Calculated properties

crystal	symmetry	system	functional	remark	result
CH2CH adsorbed on Ru(0001) precovered with 9.8 CH per nm²	-	1.02 nm² cell	RPBE//rev-vdW-DF2	the same calculation in rev-vdW-DF2 missed its lab check on clean surfaces	ΔE_form (ref. CH4(g) and H2(g)) 2.52 eV; coverage-induced change in adsorption energy from the clean surface (positive if weaker) 0.43 eV
Cl_O in low-density a-InGaZnO4 (5.24 g/cm³)	-	O site originally coordinated by Ga (1.82 Å), Zn (1.90 Å) and In (2.11 Å), E_F at the CBM, referenced to ½Cl2 and ½O2	HSE06 (relaxed in HSE06)	a learned potential made the glass; not checked against measurements; one site in one model; the ion has left its site, so it's more like an interstitial near a neutral vacancy	energy required to form the defect in charge state -1 2.05 eV
gas-phase dissociative ionization e⁻ + Mo(vinyl)F5 → Mo(vinyl)F4⁺ + F + 2 e⁻	-	-	ωB97M-V//ωB97X-D3(BJ)	not checked against measurements	E_th (thermochemical, 0 K) 12.23 eV
α-cristobalite SiO2(101) with 4.9 single silanols per nm²	-	gain peak (mostly the antisymmetric deformation of CH3 bonded to O) in the infrared difference spectrum (after less before, reacting groups only, field normal to the surface, 20 cm-1 line width) of the step O-H* + Hf(OMe)4 → O-Hf(OMe)3* + MeOH, 1.6 nm² cell	r2SCAN+rVV10	such values missed their lab check in r2SCAN+rVV10; the product may have lower forms	band position (harmonic approximation) 1487 cm-1
(0001)-oriented wurtzite Zn0.67Mg0.33O between shorted (111)-oriented platinum electrodes	-	monodomain ferroelectric 8 cation layers thick, fcc Pt strained to be commensurate with it, less abundant cation ordered into zigzag chains, sharp interfaces	r2SCAN+rVV10	not checked against measurements	out-of-plane electric field E_z inside the film (negative if antiparallel to P) 3.2 MV/cm
NF3 on an otherwise clean Ir(111) surface	-	molecular adsorption, coverage 0.98 nm⁻²	r2SCAN+rVV10	at best metastable, as a reacted form is lower in r2SCAN+rVV10	net Bader charge of the adsorbate -0.11 e; ΔΦ -0.30 eV
Si-I	-	manganese at an interstitial site, minimum-energy configuration at every charge state	DD-r2SCAN	-	one third of the trace of the isotropic elastic dipole tensor, Tr(P)/3, in the +2 charge state with the Fermi energy at the valence-band edge (positive if the defect expands the lattice) 6.1 eV
B2 NiAl	Pm-3m	Cd on Ni's site	r²SCAN	not checked against measurements	V_rel 11.5 Å^3; rate of change of formation energy with (001) in-plane biaxial tensile strain -92 meV/%; ∂E_form/∂ε for [100] uniaxial loading with free lateral relaxation, tensile strain positive -28 meV/%
gas-phase dissociative electron attachment e⁻ + SiCpMe → SiMe⁻ + Cp	-	-	B2GP-PLYP-D3(BJ)//ωB97X-D3(BJ)	not checked against measurements	E_th (thermochemical, 0 K) 2.31 eV
the Σ21 (111) twist grain boundary in rock-salt TiN	-	-	RPBE	not checked against measurements	grain-boundary energy, γ_GB 1.538 J/m2
distorted cubic TaN(100), bare, with adsorbed NH2	-	molecular adsorption, coverage 0.65 nm⁻²	RPBE	the same calculation in r2SCAN+rVV10 missed its lab check; the thin slab distorts; the surface is metastable, as it has a lower form	adsorption energy (negative if bound) -3.11 eV
clean Ge(001)-(2×1)	-	reaction AsH3(g) → AsH2* + H* (dissociative adsorption; AsH2 goes to the Si atom and H to the Ge atom) at the two atoms of one dimer (bare Ge and bare Si), cell cross-section 2.56 nm² parallel to the surface	r2SCAN+rVV10	not checked against measurements	energy of adsorption before reaction, with negative values for bound states -0.95 eV; E(product) − E(separated reactants) -2.01 eV
reaction Mo(PhMe)2(g) + 7 chd(g) → Mo(s) + 28/3 C6H6(g) + 8 H2(g)	-	chd: 1,3-cyclohexadiene	CCSD(T) with measured sublimation enthalpies	-	enthalpy of reaction at 298 K -2.06 eV
the gas-phase dissociative electron attachment e⁻ + GaCl2Br → GaCl2 + Br⁻	-	-	CCSD(T)//ωB97X-D3(BJ)	not checked against measurements	E_th (thermochemical, 0 K) 0.32 eV
bare, unpassivated (-111) surface of the monoclinic polymorph of HfO2	-	C atom (in C3H9Si; bonded to 3 H and Si; one of 3 alike) of reacted SiMe3(NHSiMe3) (split into C3H9Si (on O) and C3H10NSi (on Hf)), adsorbed at a surface density of 0.76 × 10¹⁴ per cm²	HSE06 ΔSCF on r2SCAN+rVV10 geometries	not checked against measurements; other products may be lower	core-level C 1s binding-energy shift (relative to C bonded to 3 H and Si in gaseous SiMe3(NHSiMe3)) -0.06 eV
diamond-cubic Ge	Fd-3m, no. 227	substitutional copper, BTE-RTA, T = 300 K, q = -3, n_def = 1e20 cm⁻³, carrier-phonon scattering not included	r2SCAN + T-matrix and Boltzmann transport	this method missed its lab check on dopants that give free carriers; sensitive to a small gap between the defect's levels	phonon frequency at 50% cumulative lattice thermal conductivity 1.2 THz; MFP below which phonons contribute 50% of the lattice thermal conductivity 480 nm
Al2O3 (amorphous, 7.2 surface OH per nm²)	-	surface O atom (bonded to 3 Al; accepting an H bond from O; 2.9 Å below the adsorbate-free surface's top heavy atom) beside intact adsorbed SiCl4, adsorbed at a surface density of 0.90 × 10¹⁴ per cm²	r2SCAN+rVV10	one small patch, and a learned potential made the glass; the surface is metastable, as it has a lower form; a bond of the surface opens	d_min(O–Al) 1.77 angstrom; maximum bond distance r_max(O–Al) 1.89 angstrom; H···A hydrogen-bond length (accepted from O) 1.75 angstrom
gaseous YCp	-	name: (cyclopentadienyl)yttrium	ωB97M-V//ωB97X-D3(BJ)	-	Y 4d contribution to the orbital occupied by the extra electron at the optimized anion geometry 68 %; C 2p contribution to the orbital occupied by the extra electron at the optimized anion geometry 14 %; fraction of the relaxed anion's excess-electron orbital outside the occupied free-atom shells 18 %; r_rms of the extra electron's orbital in the relaxed anion 1.9 angstrom
LiCaGe2	Pnma	r2SCAN structure, axes b < a < c	LAK	-	a-axis ρ₀λ figure of merit in the constant-mean-free-path approximation 38.2 ×10⁻¹⁶ Ω m²; product of bulk resistivity and electron mean free path for current along b, with constant mean free path 17.9 ×10⁻¹⁶ Ω m²; ρ₀λ product along c (constant mean free path approximation) 50.5 ×10⁻¹⁶ Ω m²; resistivity-mean free path product ρλ in the constant-λ approximation (from the orientationally averaged conductivity) 29.4 ×10⁻¹⁶ Ω m²
clean Cu(111) surface	-	reaction [C4H9S]* + HfCp(NMe2)3 → NMe2* + [C4H9S]Hf(C5H5)(NMe2)2* (HfCp(NMe2)3 = (cyclopentadienyl)tris(dimethylamido)hafnium) at a full inhibitor layer of diethyl sulfide (bound by Et2S → C4H9S* + ½ H2; 2.7 per nm²), less one molecule per cell,, surface cell area 1.48 nm², p = 10 Pa	transition-state theory on rev-vdW-DF2//r2SCAN+rVV10	not checked against measurements; an unconfirmed saddle; with estimated vibrations	log10[k(250 °C)/s⁻¹] for the adsorbed precursor state reacting -6.7
SiHF3(ads) → SiHF2(ads) + F(ads) on Si-terminated NiSi2(111)	-	-	harmonic transition-state theory on RPBE//rev-vdW-DF2	-	lg(k_fwd/s⁻¹) at 200 °C -2.5; lg(k_fwd/s⁻¹) at 300 °C 0.0; lg(k_fwd/s⁻¹) at 400 °C 1.7; 300 °C reverse rate constant per site at unit coverages, log10(k/s⁻¹) -2.2; log10 of the reactive uptake coefficient per gas-surface collision at T = 300 °C -16.2
layered hexagonal (held flat) GaN with Mg on 25% of the cation sites and Si on 25% of the cation sites	-	stress-free, one quasi-random Ga24Mg12Si12N48 cell	r2SCAN+rVV10	-	effective coordination number (ECN) of N 3.6; mean bond distance of N to its bonded neighbours 1.912 angstrom
TS2 (Ga–N bond cleavage, GaN model cluster Ga(OH)2(H2O)-NHGa(OH)2(H2O), aqueous HF + H3O⁺ etchant)	-	3 further explicit waters, etchant at 1 mol/L, its parts already together, a path on which the metal first binds the new group; at this point: Ga-N breaks	B3LYP-D4/C-PCM	-	interatomic distance r(Ga-N) for the bond to the departing group 2.982 angstrom; modulus of the imaginary frequency ω_i 145 cm-1
bond scission of adsorbed CH3C(CH3)OH that gives CH3C(CH2)OH* and H* on rhodium (111)	-	-	optB88-vdW//rev-vdW-DF2	the same calculation in rev-vdW-DF2 missed its lab check	barrier height from the adsorbed reactant to the transition state 0.63 eV
a-TiO2 with an OH site density of 4.1 sites/nm²	-	reaction Ru(EtCp)2 → Ru(EtCp)* + EtCp* (Ru(EtCp)2 = bis(ethylcyclopentadienyl)ruthenium), cell footprint 1.46 nm²	rev-vdW-DF2//r2SCAN+rVV10	not checked against measurements; one patch of a glass that a learned potential made	ΔE_rxn (separated reactants → adsorbed products, surface annealed) 0.74 eV
HfF4 (amorphous)	-	reaction Hf(CH3)3* + F* → Hf vacancy + HfF(CH3)3(g) at a top Hf atom (originally bonded to 6 F), simulation cell with a 1.39 nm² cross-section parallel to the surface	HSE06-D3(BJ)//r2SCAN+rVV10	not checked against measurements; one site of one small amorphous model	desorption energy (E_des) of the etch product 2.32 eV